Relaxed structures from a DFT study of the aqueous cleavage of the Ge-O bond of Ge(OH)3-OH by OH⁻; 3 further explicit waters

They can include metastable forms and fragments. Learned potentials proposed many of the starting structures.

The reactants' complex (1 Ge, 11 H and 8 O atoms, charge -1, singlet), relaxed in B3LYP-D4 in a continuum of water:
20
pbc="F F F"
O 0.017 -2.717 -2.285
Ge 0.159 -1.354 -1.122
O -1.335 -0.688 -0.575
O 1.175 -0.23 -2.088
O 1.18 -2.013 0.208
O 1.311 1.927 -0.302
O -1.431 -0.202 2.003
O -1.437 1.943 -0.756
O 1.236 0.203 1.931
H -0.689 -3.333 -2.031
H -1.43 -0.408 1.011
H 1.338 0.581 -1.55
H 1.31 -1.32 0.895
H 0.343 2.061 -0.438
H 1.659 0.297 2.798
H -1.958 0.606 2.092
H -1.433 0.934 -0.749
H -1.638 2.191 -1.67
H 1.363 1.397 0.524
H 0.259 0.126 2.103

The products' complex (1 Ge, 11 H and 8 O atoms, charge -1, singlet), relaxed in B3LYP-D4 in a continuum of water:
20
pbc="F F F"
O -1.352 0.837 -0.043
Ge -0.759 0.189 -1.528
O -1.731 0.588 -2.986
O -0.779 -1.604 -1.622
O 0.652 -2.205 0.709
O 0.481 1.856 1.529
O 0.903 0.746 -1.943
O 2.239 0.115 0.445
O -1.53 -0.948 1.893
H -0.241 1.524 0.901
H -1.979 1.525 -3.006
H -0.267 -1.959 -0.856
H 1.293 -1.463 0.653
H -1.529 -0.276 1.141
H 0.651 2.772 1.265
H 1.509 0.56 -1.19
H 3.164 0.248 0.699
H 1.711 0.799 0.938
H -2.338 -1.468 1.768
H -0.098 -1.834 1.233

An intermediate (1 Ge, 11 H and 8 O atoms, charge -1, singlet), relaxed in B3LYP-D4 in a continuum of water:
20
pbc="F F F"
O 1.61 -1.645 2.147
Ge 0.471 -0.95 0.908
O 0.69 -1.294 -0.88
O -0.665 -2.435 1.143
O 1.663 0.504 0.654
O 0.743 2.595 -0.759
O -0.495 0.706 -2.401
O -0.889 0.175 1.416
O -2.728 0.293 -0.71
H 1.221 -2.449 2.524
H 0.214 -2.111 -1.095
H -1.519 -2.284 0.709
H 2.007 0.81 1.506
H 1.51 3.033 -1.155
H -0.05 -0.052 -1.954
H -0.102 1.481 -1.939
H -0.569 1.091 1.396
H 1.121 1.847 -0.217
H -2.049 0.461 -1.4
H -2.185 0.227 0.106
